DFT results

Ac3TaO7 in Cmcm / r2SCAN shifted to the HSE06 gap / long-wavelength refractive index: 2.01 / electronic part of the relative permittivity (ε$_{el}$): 4.05 / index of refraction n for 589 nm light: 2.05 / birefringence in the long-wavelength limit: 0.028 / birefringence Δn at 589 nm: 0.030 / reciprocal dispersive power: 38
Mg2VNi3Bi3 in Cc / r²SCAN / mean Mg Bader volume: 6.3 Å³ / mean V Bader volume: 12.9 Å³ / mean Ni Bader volume: 18.1 Å³ / mean Bi Bader volume: 30.7 Å³
CaEuFeNbO6 in F-43m / r2SCAN+U / heat of formation: -2.88 eV/atom
orthorhombic Hf-Zr-Co compound HfZr$_3$Co$_2$ in Fmm2 / r²SCAN / resistivity–mean free path product along the worst axis: 21.5 ×10⁻¹⁶ Ω m²
tetragonal silver iridium fluoride Ag$_2$IrF$_6$ in P4$_2$/mnm / r²SCAN / E$_{hull}$: 0.0 meV/atom / energy of cohesion: 3.50 eV/atom / ρ$_{calc}$: 6.15 g/cm3 / E$_{form}$ (SOC): -1.513 eV/atom
orthorhombic W-Ir compound W$_3$Ir$_5$ in Cmmm / r²SCAN / resistivity–mean free path product along the worst axis: 11.0 ×10⁻¹⁶ Ω m²
monoclinic Ba-Al-Sn compound Ba$_2$AlSn$_2$ in C2/m / r²SCAN / Ba 5p orbital occupancy per atom: 6.0 / occupied Ba 5p band centre relative to E$_F$: -14.08 eV / Al 3p orbital occupancy per atom: 2.5 / occupied Al 3p band centre relative to E$_F$: -2.89 eV / Sn 5s orbital occupancy per atom: 1.5 / occupied Sn 5s band centre relative to E$_F$: -7.31 eV
scheelite-type lithium lutetium fluoride / r²SCAN / second-order elastic constant C$_{16}$: 13.0 GPa